First-principles data

formula  space group  system  functional  remark  ΔH$_{f}$ [eV/atom]  expt.
ScSb$_{3}$Se$_{2}$Te$_{4}$  -  2D sheet  PET-OMAD-S (machine-learned potential)  -  -0.46  -
Sc$_{2}$MgC$_{2}$  P$\bar{6}$m2  -  DFT (PBEsol)  -  0.14  -
Sn$_{2}$Ag$_{3}$Zr$_{3}$  P4mm  -  PET-OMat-S (machine-learned potential)  -  -0.24  -
BaCdOS  R3m  -  SevenNet-l3i5+D3(BJ) (machine-learned potential)  -  -1.57  -
Ga3PAsSb  P3m1  -  PET-OMAD-S (machine-learned potential)  -  -0.23  -
Al$_{8}$Cu$_{2}$Ni$_{5}$Ir  Cmmm  -  DFT (PBE)  doubtful: it includes the strain energy of another functional's geometry  -0.56  -
Hg$_{7}$S$_{2}$Se$_{5}$  R3m  -  r2SCAN+D4  doubtful: it includes the strain energy of another functional's geometry  -0.21  -
NaK$_{5}$Se$_{3}$  P$\bar{6}$2m  -  PBE+D3  -  -0.98  -
YGaLu$_{2}$O$_{6}$  P$\bar{6}$m2  -  DFT (LDA)  -  -3.42  -
Pt$_{4}$MgNa  P$\bar{6}$  -  SevenNet-0 (machine-learned potential)  -  -0.38  -
GeSi$_{2}$O$_{6}$  C222  -  DFT (PBEsol)  -  -2.42  -
rock salt lead telluride  Fm$\bar{3}$m  -  LAK  -  -0.50  formation enthalpy = -16.4 kcal/mol (298 K)